DFT results

formula; symmetry; case; functional; result
potassium hexafluorouranate(IV); P-62m, no. 189; (10-10) facet, 22.7 Å thick film; HISS; electron affinity 1.00 eV
ordered Ga0.2Al0.8As0.2Sb0.8; Imm2, no. 44; -; PET-OMat-S (machine-learned potential); volume 28.8 Å³/atom